{"compound": "amorphous InGaZnO4 of low density (4.75 g/cm³)", "system": "Zn atom (bonded to 4 O at 1.99 to 2.13 Å), defect-free, quenched sample 7", "method": "LAK on r²SCAN geometries", "remark": "such values missed their lab check; a learned potential made the glass; the sign means little, as η is near 1", "electric quadrupole interaction constant C_Q(⁶⁷Zn) [MHz]": -15.6}